{"formula": "porous organosilicate glass (SiCOH) with two methyl groups to three Si (modelled as Si27C18O45H54)", "case": "one HCl molecule, at one cell's bottleneck, centred 2.37 Å from the nearest atom of the undisturbed glass, closest contact H to H 2.27 Å", "xc": "r²SCAN+rVV10", "remark": "not checked against measurements; the glass is a bond-switching model; a lower path may be missing", "barrier to permeation (highest point of the easiest path through the glass, relative to the free gas) [eV]": -0.25, "barrier to diffusion (highest point of the easiest path through the glass, relative to the lowest site) [eV]": 0.18, "zero-point correction to the barrier to permeation [eV]": 0.02}
{"formula": "hydrogenated a-SiC containing 42 atom % H (Si₄₀C₄₄H₆₀ supercell)", "case": "one Ar atom, at one cell's bottleneck, centred 1.6 Å from the nearest atom of the undisturbed glass, closest contact Ar to H 2.02 Å", "xc": "rev-vdW-DF2 on r²SCAN+rVV10 geometries", "remark": "not checked against measurements; the glass is a bond-switching model", "barrier to permeation (highest point of the easiest path through the glass, relative to the free gas) [eV]": 1.45, "barrier to diffusion (highest point of the easiest path through the glass, relative to the lowest site) [eV]": 1.33}